DFT results

According to r2SCAN, Ir in solid solution in AuAl$_{2}$ in Fm$\bar{3}$m, cubic (rich limits set by the pure elements or spontaneous vacancies, ignoring other compounds) (remark: this method missed its lab check) has an activation energy for Al-vacancy-mediated diffusion at equilibrium under Au-rich conditions, referenced to the most stable site of 3.98 eV and an equilibrium E$_{a}$ for Al-vacancy-assisted diffusion from the ground-state site, Al-rich of 6.89 eV. According to optB86b-vdW on r²SCAN geometries, Ca in solid solution in PtAl$_{2}$ in Fm$\bar{3}$m, cubic (rich limits set by the pure elements or spontaneous vacancies, ignoring other compounds) (remark: the same calculation in r2SCAN missed its lab check) has an activation energy for Al-vacancy-mediated diffusion at equilibrium under Pt-rich conditions, referenced to the most stable site of 1.34 eV and an equilibrium E$_{a}$ for Al-vacancy-assisted diffusion from the ground-state site, Al-rich of 2.67 eV. According to optB86b-vdW on r²SCAN geometries, Zn in solid solution in RhAl in Pm$\bar{3}$m, cubic (rich limits set by the pure elements or spontaneous vacancies, ignoring other compounds) (remark: the same calculation in r2SCAN missed its lab check) has an activation energy for Al-vacancy-mediated diffusion at equilibrium under Rh-rich conditions, referenced to the most stable site of 2.03 eV and an equilibrium E$_{a}$ for Al-vacancy-assisted diffusion from the ground-state site, Al-rich of 3.76 eV.